First-principles data

| Formula | Symmetry | Theory | Result | expt. |
|---|---|---|---|---|
| LaRh4Be6 | No. 187 | DFT (r2SCAN) | crystal density 7.11 g cm⁻³; atomization energy per atom 4.72 eV/atom; DOS(E_F) 0.391 per eV per atom | - |
| CrP2 | No. 12 | DFT (r2SCAN) | crystal density 5.04 g cm⁻³; energy relative to competing phases 79 meV per atom; atomization energy per atom 3.77 eV/atom; DOS(E_F) 0.20 per eV per atom | - |
| Pb2SBr2 | No. 164 | r2SCAN+rVV10 | crystal density 6.43 g cm⁻³; energy relative to competing phases 37 meV per atom; atomization energy per atom 3.32 eV/atom | - |
| Chevrel-phase BaMo6S8 | - | DFT (r2SCAN) | crystal density 5.34 g cm⁻³; energy relative to competing phases -7 meV per atom; atomization energy per atom 5.03 eV/atom; DOS(E_F) 0.22 per eV per atom | - |
| Bi2HgSn2F4 | P-3m1 | DFT (r2SCAN) | crystal density 7.37 g cm⁻³; energy relative to competing phases 228 meV per atom; atomization energy per atom 3.05 eV/atom; DOS(E_F) 0.05 per eV per atom | - |
| Sr2Ca2SnS5 | No. 12 | DFT (r2SCAN) | crystal density 3.50 g cm⁻³; energy relative to competing phases 46 meV per atom; atomization energy per atom 4.60 eV/atom | - |
| Zn2Al | No. 65 | DFT (r2SCAN) | crystal density 5.81 g cm⁻³; energy relative to competing phases 42 meV per atom; atomization energy per atom 2.13 eV/atom; DOS(E_F) 0.28 per eV per atom | - |
| RhPtBe2 | Fm-3m | DFT (r2SCAN) | crystal density 12.09 g cm⁻³; energy relative to competing phases -35 meV per atom; atomization energy per atom 5.48 eV/atom; DOS(E_F) 0.20 per eV per atom | - |
| AcScO3 | No. 160 | r2SCAN+rVV10 | crystal density 6.61 g cm⁻³; energy relative to competing phases 255 meV per atom; atomization energy per atom 6.96 eV/atom | - |
| YbGaAl | No. 186 | DFT (r2SCAN) | crystal density 7.31 g cm⁻³; energy relative to competing phases 9 meV per atom; atomization energy per atom 3.39 eV/atom; DOS(E_F) 0.49 per eV per atom | - |
| Sr2PdH3 | No. 71 | DFT (r2SCAN) | crystal density 4.67 g cm⁻³; energy relative to competing phases 95 meV per atom; atomization energy per atom 3.01 eV/atom; DOS(E_F) 0.20 per eV per atom | - |
| CoP3 | No. 204 | DFT (r2SCAN) | crystal density 4.44 g cm⁻³; energy relative to competing phases -122 meV per atom; atomization energy per atom 4.23 eV/atom; DOS(E_F) 0.01 per eV per atom | density 4.41 g/cm³ (skutterudite, 298 K, X-ray density) |